Computed values

Formula	Space group	Case	Method	Lattice constant a [Å]	Lattice constant c [Å]	Density [g/cm³]	Mean distance to the nearest neighbour [Å]	Shortest distance from Pb to its first shell of neighbours [Å]	Longest distance from Pb to its first shell of neighbours [Å]
Pb3ZrTi2O9	P4mm	-3% (001) biaxial strain	PBEsol	3.835	13.67	7.870	2.019	2.466	2.792